Computed values

orthorhombic RbCdHfF$_{7}$ (rubidium cadmium hafnium fluoride) [Cmcm]; DFT-r2SCAN; net spin moment: 0.00 Bohr magnetons per atom